Task: estimate the r2SCAN+SOC result for Se3 Y2 in C2/c.
Answer: formation energy per atom -2.19 eV per atom

Task: estimate the PET-OMAD-S (machine-learned potential) result for H4 La4 S2 Se1 Te1 in C2/m.
Answer: formation energy per atom -1.41 eV per atom

Q: What does DFT (LDA) give for Al2 Ga1 In2 Sb5 in Imm2?
A: The formation energy per atom is -0.10 eV per atom.

Task: estimate the PET-OMat-S (machine-learned potential) result for Pb1 Pt2 Si1 Zr2 in R3m.
Answer: formation energy per atom -0.86 eV per atom